Formula	Space group	System	Functional	Remark	Result
free-standing InSe monolayer with Cl at the Se site	-	-	HSE06 hybrid DFT	-	most stable charge with Fermi level in mid gap 1 e; highest stable charge 1 e; lowest stable charge -1 e
oxygen vacancy with 2 incorporated hydrogen atoms near the interface of amorphous Al₂O₃ on amorphous InGaZnO₄	-	depth in a-InGaZnO₄ = 6.6 Å, relative to interface 2	r2SCAN meta-GGA	one site in one model; shallow levels aren't counted; the passivant doesn't stay bonded at the defect; a nearby site is lower; a lower state of another sort isn't counted	stable charge across the gap of amorphous InGaZnO4 4 e
outward diffusion of O at the Al-terminated Al3Ti(110) surface	-	1.4 O atoms/nm², from its most stable site up to 2.15 Å deep to that on the surface	r2SCAN+rVV10 on rescaled rev-vdW-DF2 geometries	not checked against measurements	overall barrier (without zero-point energy) 0.34 eV
amorphous In-Ga-Zn-O (In:Ga:Zn = 3:1:2)	-	In atom (neighbours O at 2.13, 2.18, 2.19 and 2.41 Å; H at 1.77 Å; nearest metal Zn at 3.23 Å; 1.77 Å from the defect) at an O vacancy holding one H (charge -1; as H on metal; the missing O was bonded to 2 In and 1 Ga; nearest metals In at 2.0 Å, In at 2.3 Å, Ga at 2.4 Å, Ga at 3.0 Å and Zn at 3.5 Å)	r2SCAN meta-GGA	not checked against measurements; a learned potential made the glass; metals trap two of the electrons, and in HSE06 such forms are almost never as stable as charge +1; without the cell's charged background, about 0.2 eV higher per unit of positive charge; with the core hole its sign may differ	initial-state In 1s binding-energy shift (relative to its element's mean in the defect-free film) 0.36 eV; initial-state In 1s binding-energy shift (relative to the same atom without the defect) 0.22 eV
amorphous HfO₂ capacitor with W(110) electrodes and 6.2 excess O atoms per nm²	-	model's 4 W atoms bonded to four W and three O in the electrode in a stack	PBEsol on r2SCAN geometries	atoms' shifts narrowly missed their lab check; one small model of the interface; the stack has a lower, rebuilt form	mean initial-state W 4f binding-energy shift (relative to the mean line inside the electrode) 0.81 eV; lowest initial-state W 4f binding-energy shift (relative to the mean line inside the electrode) 0.78 eV; highest initial-state W 4f binding-energy shift (relative to the mean line inside the electrode) 0.86 eV
second transition state in the aqueous cleavage of the Si-O bond of Si(OH)3-OAs(OH)2 (a cluster model of arsenic-doped oxide) by acid hydrolysis with H3O⁺	-	3 further explicit waters, etchant at 1 mol/L, associative path; at this point: Si-O breaks and H transfer	B3LYP-D4/C-PCM	-	Si-O distance (bond to the leaving group) 1.994 Å; magnitude of the imaginary frequency 401 cm-1
Si₂CN₄	Aea2	arsenic in an interstitial position	DD-RSH-CAM	-	distance from the As atom to its nearest neighbour, N (charge +3) 1.94 Å; distance from the As atom to its nearest neighbour, N (charge +2) 1.96 Å; distance from the As atom to its nearest neighbour, N (charge +1) 1.87 Å; distance from the As atom to its nearest neighbour, C (charge 0) 1.88 Å; distance from the As atom to its nearest neighbour, C (charge -1) 1.92 Å; distance from the As atom to its nearest neighbour, C (charge -2) 1.95 Å
an isolated pair of neutral Br and Bi atoms	-	lowest electronic state found, head-on collision, by centre-of-mass energy	scalar-relativistic ωB97M-V	not checked against measurements; lacks spin-orbit coupling, which matters here	distance of closest approach (at 1 eV) 2.029 Å; distance of closest approach (at 3 eV) 1.941 Å; distance of closest approach (at 10 eV) 1.763 Å; distance of closest approach (at 30 eV) 1.529 Å; distance of closest approach (at 100 eV) 1.231 Å
amorphous In-Ga-Zn oxide (In:Ga:Zn = 5:1:3)	-	In atom (bonded to 5 O and 1 H; to 5 O without the defect; 2.08 Å from the defect) at an O vacancy holding two H (charge 0; as two H on metals; the missing O was bonded to 3 In and 1 Zn; nearest metals In at 1.9 Å, In at 2.5 Å, In at 2.5 Å, Zn at 2.6 Å and In at 3.6 Å)	HSE06 on r2SCAN geometries	such values missed their lab check, which had only other elements; a learned potential made the glass	quadrupole coupling C_Q of ¹¹⁵In -290 MHz
C1 (CaF2-type) NiSi₂ with P substituted on Ni sites at the Σ11 (113)[1-10] symmetric tilt grain boundary	-	1 solute atom per 0.72 nm²	r2SCAN meta-GGA	not checked against measurements	segregation energy from a substitutional site in bulk NiSi2 (negative if bound) (most stable site) -1.52 eV
gaseous Cu(OMe)2	-	name: dimethoxocopper	ωB97M-V//ωB97X-D3(BJ)	-	change in the anion's energy on relaxing from the neutral's geometry -0.24 eV
cyclo[CH(SiCl3)CHCHCHCH] adsorbed on Sc/Si-terminated ScSi(010) (axes c < a < b)	-	-	rev-vdW-DF2	some starts fell apart, so it may be short-lived	zero-point energy change on adsorption -0.11 eV; net Bader charge on the adsorbate -1.19 e; work function change on adsorption (one adsorbate per 1.16 nm²) 0.30 eV; highest harmonic wavenumber of the adsorbate 3141 cm-1
neutral N atom interacting with a neutral Cr atom in vacuum	-	different orbitals for different spins, lowest state found	scalar-relativistic LDA	unlike r2SCAN's	net number of unpaired spins (0.6 Å apart) 1
alpha-quartz SiO₂	-	gadolinium on the silicon site	DD-RSH-CAM	a charge may not be stable; this method missed its lab check on levels	emission width at 300 K (electron capture at charge 0) 0.92 eV
alpha-AuSe	-	r2SCAN-relaxed structure, b < c < a	r2SCAN + spin-orbit coupling	without dispersion, so weakly bound layers or chains may lie too far apart	product ρλ of resistivity and mean free path (constant mean free path, from the conductivity's mean over directions) 113 ×10⁻¹⁶ Ω m²
interstitial Ca in amorphous Al₂O₃	-	E_F = (E_VBM + E_CBM)/2	PBEsol on r2SCAN geometries	not checked against measurements; a learned potential made the glass	most stable charge state 2 e